{"formula": "IrNi2YB", "sg": "P4/mmm, No. 123", "xc": "r²SCAN", "electric field gradient Vzz at Ir [×10²¹ V/m²]": -26.2, "electric field gradient asymmetry η at the iridium nucleus": 0.00, "Ir quadrupolar coupling constant CQ (absolute value) [MHz]": 516, "highest nuclear quadrupole resonance frequency of iridium [MHz]": 258}
{"formula": "Au2PdRhBa8", "sg": "P2/m, No. 10", "case": "197Au Mössbauer spectrum", "xc": "r²SCAN", "nuclear quadrupole splitting of Au [mm/s]": 0.81, "electric field gradient Vzz at Au [×10²¹ V/m²]": 7.37, "electric field gradient asymmetry η at the gold nucleus": 0.44}